Calculated properties

Compound & Space group & System & Method & Remark & Result \\
\hline
xenon difluoride & #139 & -1.5% uniaxial strain along [001] & mBEEF & - & theoretical minimum direct band gap 3.766 eV \\
MoSiZr & #139 & - & PBEsol+DMFT & - & largest screened d-shell local moment in the paramagnetic phase 0.093 Bohr magnetons; largest instantaneous d-electron local moment 1.724 Bohr magnetons; effective mass enhancement 1.056 \\
Co4Ge & C2/c & spins ferromagnetic & DFT-r2SCAN & - & theoretical energy gap 0.00 eV \\
GaAl4P4As & R3m & +2.4% shear strain between [0001] and [11-20] & DFT-HSE06 & - & theoretical energy gap 1.99 eV \\
AlAs$_{2}$Ga$_{7}$Sb$_{6}$ & #6 & - & DFT-PBEsol & - & E$_{form}$ -0.15 eV/atom \\
FeGePb & #127 & - & MACE-MPA-0 (machine-learned potential) & - & max. Γ phonon freq. (computed cell) 212.7 cm^-1; energy relative to the ordered Ima2 structure -16.31 meV atom⁻¹ \\
K2LiScBr6 & I4/m & -0.75% biaxial strain in the (001) plane & r2SCAN0 & - & theoretical minimum direct band gap 5.640 eV \\
NiCu3Al & I4mm & at 2.5 GPa & DFT-PBEsol & - & cell volume per atom 11.5 Å³/atom \\
In2Cu3SnSb3 & Cm & +3% uniaxial strain along [010], other dimensions held & DFT-r2SCAN & doubtful: the k-mesh, or the interpolation on it, may be too coarse & energy difference ΔE with respect to the unstrained lattice 5.019 meV atom⁻¹; uniaxial normal stress (compression negative) 2.300 GPa \\
Ge4SeTe3 & Cm & -3.6% biaxial strain in the (001) plane, other dimensions held & DFT-HSE06 & - & theoretical energy gap 0.46 eV \\
Sr2Ir4CuSb3 & P-4m2 & - & vdW-DF-C09 & doubtful: it includes the strain energy of another functional's geometry & E$_{form}$ -0.31 eV/atom \\
Ir$_{3}$Zn$_{4}$ & #166 & - & SevenNet-l3i5 (machine-learned potential) & - & cell volume per atom 15.4 Å³/atom \\